Pbcn Hf0.5Zr0.5O2 (011) slab in vacuum (8 cation layers), clean slab, Hf and Zr on alternating planes, indexed to a 4.9 × 5.7 × 5.2 Å bulk cell | r²SCAN+rVV10 (remark: not checked against measurements) | average bond distance in metal layer 1 counting from the face with the higher vacuum energy 2.015 Å | average bond distance in metal layer 2 counting from the face with the higher vacuum energy 2.065 Å | average bond distance in metal layer 3 counting from the face with the higher vacuum energy 2.096 Å | average bond distance in metal layer 4 counting from the face with the higher vacuum energy 2.084 Å | average bond distance in metal layer 5 counting from the face with the higher vacuum energy 2.084 Å | average bond distance in metal layer 6 counting from the face with the higher vacuum energy 2.096 Å
M-phase (P21/c) ZrO2 (-111) film with 5 layers of metal ions and vacuum on both sides, with 1 adsorbed H2O per face in a 44 Å² surface unit cell | r²SCAN+rVV10 (remark: not checked against measurements) | average bond length in cation layer 1 from the surface (averaged over both surfaces) 2.154 Å | average bond length in cation layer 2 from the surface (averaged over both surfaces) 2.143 Å | average bond length in cation layer 3 from the surface (averaged over both surfaces) 2.142 Å
a free-standing (001) film of 4 cation layers cut from antipolar orthorhombic (Pbca) HfO2, indexed on a 10.0 × 5.2 × 5.0 Å cell, bare | r²SCAN+rVV10 (remark: not checked against measurements) | average bond length in cation layer 1 from the surface (averaged over both surfaces) 2.060 Å | average bond length in cation layer 2 from the surface (averaged over both surfaces) 2.130 Å